Simulation summary

* Hg6Te5Se (Pm): r²SCAN formation energy referenced to the R3m phases of HgSe and HgTe 6.432 meV atom⁻¹